Calculated properties

The (11-20) surface of CoAuIn2Al2 in R-3m (6.3 Å film) was studied in DFT (PBEsol) (remark: doubtful: it includes the strain energy of another functional's geometry), where its γ_surf equals 1.17 J/m².

Within DFT (PBEsol), NbCo2Ni in P4/mmm, tetragonal is found to have a C13 of 193.5 GPa, a C33 of 364.9 GPa, a C44 of 163.7 GPa and a VRH Poisson's ratio of 0.277.

Within DFT (PBEsol), the (110) facet of Zr4TaC5 in I4/mmm, tetragonal (6.9 Å film) is found to have a γ_surf of 1.75 J/m².

The (11-20) facet of ordered AlP0.5Sb0.5 in P3m1, trigonal (8.2 Å film) was studied in HSE06@PBE, where its electron affinity χ equals 3.59 eV.